Computed values

When CHCHCCHC adsorbed on the Ir (100) facet is calculated with rev-vdW-DF2, the shortest bond from adsorbate C to surface Ir is 1.93 Å, the longest C-C bond length within the adsorbate is 1.45 Å and the longest C-H bond length within the adsorbate is 1.10 Å.